Simulation summary

We ran r²SCAN ΔSCF on r²SCAN+rVV10 geometries on an N atom (bonded to 2 C and Zr, and to Cu of the surface; one of 2 alike) of intact adsorbed Zr(NEtMe)4 on bare Cu(111) (coverage 0.67 per nm²) (remark: its lab check passed, but had no case like this) and found that its N 1s BE (vs. E_F, one-point calibration to experiment) is 398.05 eV.